DFT results

We ran r²SCAN+SOC on the (10-10) surface of LaPd2Ga in P63/mmc (11.4 Å film) and found that its E_vac − EF is 3.33 eV.
We ran DFT-r2SCAN on the (001) surface of Zr8Cu in I4/mmm (4.2 Å film) and found that its E_vac − EF is 3.67 eV.
We ran DFT-PBEsol on the (101̄0) face of Pt₃Cu₂ in P3̄m1, no. 164 (4.7-Å-thick slab) and found that its E_vac − EF is 5.38 eV.
We ran TM on the (0001) face of RhZn₂Ga in P6₃/mmc, no. 194 (4.0-Å-thick slab) (remark: doubtful) and found that its E_vac − EF is 4.13 eV.
When the (110) face of Co₄CuGa₅ in P4/mmm, no. 123 (4.0-Å-thick slab) is calculated with DFT-HSE06 (remark: doubtful: the run may have ended in a false, metastable or unconverged electronic or spin state), the E_vac − EF is 4.46 eV.
When the (112̄0) face of Mg₃Hf₂ in R3̄m, no. 166 (11.1-Å-thick slab) is calculated with DFT (LDA), the E_vac − EF is 3.05 eV.
When the (100) face of GeSiC₂ in Ama2, no. 40 (13.2-Å-thick slab) is calculated with DFT-r2SCAN, the E_vac − EF is 4.78 eV.
When the (311) face of L12 TiIr₃ in Pm3̄m, no. 221 (6.9-Å-thick slab) is calculated with vdW-DF-C09, the E_vac − EF is 4.39 eV.